[LAK + Landauer transport] bcc W(110) / Mo-terminated A15 Mo3Al(001) junction, bottom-up layer order, 14:4 surface-cell ratio, up to 2.6% applied strain, close-packed rows parallel (remark: the same calculation in r2SCAN missed its lab check on sharp joins of pure metals; an idealized interface; may not be converged): area-specific resistance = 2.56 fΩ m², mean reflection coefficient for electrons arriving from the bottom W layer = 65.6 %, averaged electron reflection probability from the overlying Mo3Al side = 58.5 %, ballistic Landauer conductance per unit area = 0.2426 ×10¹⁵ S/m²
[r²SCAN] C49 ZrSi2(001) with a flat, clean surface, smallest surface unit cell: outermost interlayer spacing change (+ expansion, − contraction) = -3.5 %
[r2SCAN-D4//ωB97X-D3(BJ)] gas-phase dissociative electron attachment e⁻ + AlCpCl2 → AlCl2⁻ + Cp (remark: not checked against measurements): thermodynamic threshold energy at 0 K = 1.15 eV
[scalar-relativistic CCSD(T)] neutral Os atom interacting with a neutral Au atom in vacuum, lowest-energy electronic solution found, classical scattering integral over the repulsive part of the pair potential, energy as ECM (remark: not checked against measurements; less sure, as one determinant describes the pair poorly): momentum-transfer cross section at 100 eV = 5.58 Å², momentum-transfer cross section at 300 eV = 3.75 Å²
[PBEsol on rescaled r2SCAN geometries] Ta2N [P-31m], O trapped at a vacancy of N, the lowest of the inequivalent N sites, O next to 6 Ta (remark: not checked against measurements): vacancy trapping energy of interstitial oxygen neglecting zero-point energy (positive when trapping is favorable) = 1.82 eV, O–vacancy binding energy (relative to interstitial O, positive for attraction, with r2SCAN ZPE correction) = 1.82 eV
[ωB97M-V//ωB97X-D3(BJ)] gaseous MoFCl2, name: dichlorofluoromolybdenum: Mo-centred 4d character of the orbital holding the additional electron in the structurally relaxed anion = 66 %, Cl-centred 3p character of the orbital holding the additional electron in the structurally relaxed anion = 18 %, F-centred 2p character of the orbital holding the additional electron in the structurally relaxed anion = 7 %, Mo-centred 5s character of the orbital holding the additional electron in the structurally relaxed anion = 4 %, rms radius of the anion orbital holding the extra electron after geometry relaxation = 1.6 Å
[harmonic transition-state theory on optB88-vdW//rev-vdW-DF2] reaction of adsorbed NH3 with adsorbed F to form adsorbed NH2 and adsorbed HF on the Si-terminated (10-12) facet of NbSi2 (remark: the same calculation in rev-vdW-DF2 missed its lab check on barriers): log10 of the site-normalized forward rate constant in s⁻¹ at unit coverages, 200 °C = 0.3, log10 of the site-normalized forward rate constant in s⁻¹ at unit coverages, 300 °C = 2.4, log10 of the site-normalized forward rate constant in s⁻¹ at unit coverages, 400 °C = 3.9, lg(k_rev/s⁻¹) at 300 °C, site-normalised, unit coverages = 6.9
[DD-PBE0] O_i in low-density a-InGaZnO4 (ρ = 5.53 g/cm³), site whose relaxed q = 0 state is a peroxy group, bonds in Å: first O to Ga 1.87 and Zn 1.95, second O to Zn 1.96 and 2.19 (remark: a learned potential made the glass; not checked against measurements, and a related check on crystals missed; a single hole may be bound too weakly; one site in one model; includes a lasting rearrangement of the glass): (0/-1) CTL below the CBM = 1.65 eV, (0/-1) CTL above the VBM = 2.07 eV
[rev-vdW-DF2] CH adsorbed on the N-terminated (10-11) surface of ε-TaN: shortest adsorbate-to-substrate C–Ta bond distance = 2.17 Å, C–H bond length in the adsorbate = 1.10 Å
[detailed balance with unit sticking on RPBE//rev-vdW-DF2] MoOCl4 adsorbed on Mo(110) (remark: the same calculation in rev-vdW-DF2 missed its lab check on binding energies; some starts fell apart, so it may be short-lived): log10 k_des (s⁻¹) at 200 °C = -23.3, log10 k_des (s⁻¹) at 300 °C = -16.2, log10 k_des (s⁻¹) at 400 °C = -11.3
[r2SCAN+rVV10] otherwise hydrogen-covered silicon (001)-(2×1) surface, reaction SiH2CH3* + H* → SiH2* + CH4(g) (elimination from an adsorbed fragment; the group's CH3 leaves with the other site's H) at neighbouring atoms of two dimers in one row (Ge-SiH2CH3 and Ge-H), slab model with a 2.36 nm² lateral cell: ΔE_ZPE of activation = -0.06 eV
[rev-vdW-DF2] subsurface interstitial C under the Rh(111) surface, 1.8 C atoms/nm², most stable site 2.15 to 4.3 Å deep: frozen-host frequency of the lowest-lying of the three vibrational modes of the carbon atom = 571 cm-1, C vibrational frequency (second highest of three modes, frozen lattice) = 571 cm-1, frozen-host frequency of the hardest of the three vibrational modes of the carbon atom = 584 cm-1
[r2SCAN+rVV10] H-covered Cu(100) at a coverage of 7.9 H atoms/nm², starting from the clean surface, periodic surface cell, 1.01 nm² in area (remark: a rebuilt layer, which a real surface needn't reach; from a provisional projection): pre-modification mean ICOHP of the Cu-Cu back bonds that survive, at surface Cu that becomes bonded to 2 added H = -0.93 eV, ICOHP_avg,after of retained Cu–Cu back bonds for surface Cu coordinated by 2 added H = -0.73 eV
[transition-state theory on optB88-vdW//r2SCAN+rVV10] bare W(110), reaction AlEt3 → AlEt2* + Et* (AlEt3 = triethylaluminium), 1.13 nm² cell, gas at 10 Pa (remark: r2SCAN+rVV10 missed its lab check on sticking probabilities; a lower path may exist; a lower, reacted state exists; the saddle may be that of another motion): lg(k/s⁻¹) for the reaction starting from the adsorbed state, 250 °C = 12.8
[HSE06 ΔSCF on r2SCAN+rVV10 geometries] bixbyite-phase In2O3 (111) surface after fluorination (10.1 × 10¹⁴ F atoms/cm²), surface In atom (bonded to 4 F and 2 O; 1.3 Å below the surface's top heavy atom) (remark: its lab check passed, but had no case like this; one of several forms of this termination): indium 3d5/2 core-electron binding energy shift (ΔCEBE) from the same level in the substrate = 1.21 eV
[transition-state theory on HSE06-D3(BJ)//r2SCAN+rVV10] amorphous SiO2 with 4.1 OH/nm², reaction O-H* + HfCp(NMe2)3 → O-Hf(C5H5)(NMe2)2* + HNMe2 (HfCp(NMe2)3 = (cyclopentadienyl)tris(dimethylamido)hafnium) at a full inhibitor layer of butanoic acid (bound by nPrCOOH + OH* → C4H7O2* + H2O; 3.4 per nm²), 1.45 nm² periodic slab, gas held at 10 Pa (remark: not checked against measurements; from a constrained structure, not a true saddle; one patch of a glass that a learned potential made; the slab has a lower form; with estimated vibrations): Arrhenius parameter Ea for the rate constant from the adsorbed state at 250 °C = 1.44 eV, lg(k/s⁻¹) for the reaction starting from the adsorbed state, 250 °C = -3.6, log10 γ (γ = reaction probability per collision) at 250 °C = -15.2
[DD-RSH-CAM] monoclinic ZrO2 [P21/c], In-for-Zr substitution (remark: this charge state isn't settled): In–O nearest-neighbour bond length for charge +3 = 2.11 Å, magnitude of the In displacement from its lattice site for defect charge +3 = 0.34 Å, In–O nearest-neighbour bond length for charge +2 = 2.09 Å, magnitude of the In displacement from its lattice site for defect charge +2 = 0.42 Å, In–O nearest-neighbour bond length for charge +1 = 2.09 Å, magnitude of the In displacement from its lattice site for defect charge +1 = 0.24 Å
[transition-state theory on r2SCAN+rVV10] amorphous HfO2 with 6.7 OH per nm², HfCl4 adsorbed on a full inhibitor layer of 2,2,6,6-tetramethyl-3,5-heptanedione (enol) (bound by Hthd + OH* → C11H19O2* + H2O; 1.7 per nm²), less one molecule per cell,, 1.19 nm² cell, gas at 10 Pa (remark: not checked against measurements; one patch of a glass that a learned potential made; with estimated vibrations): log10(equilibrium coverage) of the molecularly adsorbed species at 250 °C, as a fraction of sites and with reactions neglected = 0.0
[B2GP-PLYP-D3(BJ)//ωB97X-D3(BJ)] NiCl2(PH3) → NiCl2 + PH3 (gas phase) (remark: not checked against measurements): dissociation energy at 0 K = 0.86 eV
[r2SCAN ΔSCF] amorphous phase of In-Ga-Zn-O with 4:1:1 cation stoichiometry, O atom (neighbours Ga at 1.79 Å (which has 4 O), Zn at 1.90 Å (4 O), In at 2.06 Å (6 O)), pristine, quenched model 1 (remark: not checked against measurements; a learned potential made the glass): O 1s core-level binding energy shift relative to the O average in the defect-free film = 0.45 eV
[rev-vdW-DF2] dissociation of adsorbed CH2OH into CHOH* and H* on Si-terminated CoSi2(111) (remark: not checked against measurements): energy change of the surface reaction, each species adsorbed on its own = 0.07 eV
[HSE06 ΔSCF on r2SCAN+rVV10 geometries] amorphous Si3N4 with 4.3 NH2 and 4.3 NH per nm², C atom (bonded to H, N and C; one of 2 alike) of intact adsorbed pyridine, coverage 0.86 per nm² (remark: its lab check passed, but had no case like this; one small patch, and a learned potential made the glass; the surface is metastable, as it has a lower form; less sure, as electrons probably drifted into a level that the hole pulls down): C 1s core ionization energy (relative to the vacuum level of the surface with no adsorbate, calibrated using one experimental peak) = 290.30 eV
[CCSD(T)//ωB97X-D3(BJ)] the gas-phase dissociative electron attachment e⁻ + SiF2BrI → SiF2Br⁻ + I (remark: not checked against measurements): thermodynamic threshold energy at 0 K = 0.46 eV
[CCSD(T)//ωB97X-D3(BJ)] gas-phase dissociative electron attachment e⁻ + Si2 → Si⁻ + Si, parent molecule: disilicon (remark: not checked against measurements): thermodynamic threshold energy at 0 K = 1.81 eV